1. Co5 La1 (Imma): r2SCAN meta-GGA density of electronic states at εF 0.78 per eV per atom
2. Ca2Ga3Al5 (P-4m2): r2SCAN meta-GGA density of electronic states at εF 0.26 per eV per atom
3. HfZrFe4 (F-43m): r2SCAN meta-GGA density of electronic states at εF 0.55 per eV per atom
4. Ir1 Mo1 Ti1 V1 (F-43m): r2SCAN meta-GGA density of electronic states at εF 0.26 per eV per atom
5. V6 Zn1 (R-3): r2SCAN meta-GGA density of electronic states at εF 1.00 per eV per atom
6. Fe3 Mn1 W2 (R-3m): r2SCAN meta-GGA density of electronic states at εF 0.76 per eV per atom
7. As2 Ge1 Se3 Y6 (C2/m): r2SCAN meta-GGA density of electronic states at εF 0.28 per eV per atom
8. Co3 Ge1 (Fm-3m): r2SCAN meta-GGA density of electronic states at εF 0.74 per eV per atom
9. LaAtBr (Cmcm): r2SCAN+rVV10 density of electronic states at εF 0.34 per eV per atom
10. La1 Pd1 Si2 Zn1 (I-4m2): r2SCAN meta-GGA density of electronic states at εF 0.24 per eV per atom
11. Au1 In2 Zr3 (P4/mmm): r2SCAN meta-GGA density of electronic states at εF 0.65 per eV per atom
12. Pt2 Ru1 (Cmcm): r2SCAN meta-GGA density of electronic states at εF 1.14 per eV per atom
13. C2 Mo1 Y2 (P4_2/mnm): r2SCAN meta-GGA density of electronic states at εF 0.39 per eV per atom
14. Ag1 In1 La1 Sc1 (F-43m): r2SCAN meta-GGA density of electronic states at εF 0.79 per eV per atom
15. Se6 Y5 (C2/m): r2SCAN+rVV10 density of electronic states at εF 0.39 per eV per atom
16. Ca2 Mg1 Sr6 (P4_2/mnm): r2SCAN meta-GGA density of electronic states at εF 1.16 per eV per atom
17. Cu1 O6 Pt2 Rh1 (Cmmm): r2SCAN+U density of electronic states at εF 0.36 per eV per atom
18. Pt3 Y4 (R-3): r2SCAN meta-GGA density of electronic states at εF 0.61 per eV per atom
19. Au1 Cu1 Ga4 (P4/mmm): r2SCAN meta-GGA density of electronic states at εF 0.29 per eV per atom
20. Ag1 Ca3 Pd1 (P2_1/c): r2SCAN meta-GGA density of electronic states at εF 0.54 per eV per atom
21. Ga3 Rh1 Sn2 Y3 (P-62m): r2SCAN meta-GGA density of electronic states at εF 0.33 per eV per atom
22. Al2 Rh1 Sr2 (R-3m): r2SCAN meta-GGA density of electronic states at εF 0.39 per eV per atom
23. Ge1 Ir1 Mn2 (P4/mmm): r2SCAN meta-GGA density of electronic states at εF 0.36 per eV per atom
24. Pd2 V3 (I4/mmm): r2SCAN meta-GGA density of electronic states at εF 0.77 per eV per atom
25. Ag3 Hf1 Zr1 (P4/nmm): r2SCAN meta-GGA density of electronic states at εF 0.29 per eV per atom
26. Au1 Co2 Hf1 (P4/mmm): r2SCAN meta-GGA density of electronic states at εF 0.28 per eV per atom
27. Bi3 Tm5 (Pnma): r2SCAN+rVV10 density of electronic states at εF 0.65 per eV per atom
28. Ba3 Cu2 Sn4 (C2/m): r2SCAN meta-GGA density of electronic states at εF 0.61 per eV per atom
29. Mg1 Sc2 (C2/m): r2SCAN meta-GGA density of electronic states at εF 0.80 per eV per atom
30. Cu3Au2 (C2/m): r2SCAN meta-GGA density of electronic states at εF 0.27 per eV per atom
31. CsCl-type TmAu (Pm-3m): r2SCAN meta-GGA density of electronic states at εF 0.46 per eV per atom
32. Au1 Rh2 Ta1 (P4/mmm): r2SCAN meta-GGA density of electronic states at εF 0.12 per eV per atom